Simulation summary

We ran r2SCAN+rVV10 on the band of the Si-H stretch of SiH2 bonded to two Si (the lower in wavenumber of 2 such; one mode per cell) at the reacting site before the step Cl* + H* → HCl(g) (with both atoms from the first of two neighbouring top atoms that aren't dimerised (SiH-Cl and SiH-H); each site atom also has an outer H) on Si(001)-2×1 with adsorbed H on all spectator sites (2.4 nm² surface cell) (remark: not checked against measurements; this method's intensities are noisy on Si and Ge, and weak ones by twofold or more) and found that its I_IR per cell (E ⊥ surface) is 2.7 km/mol.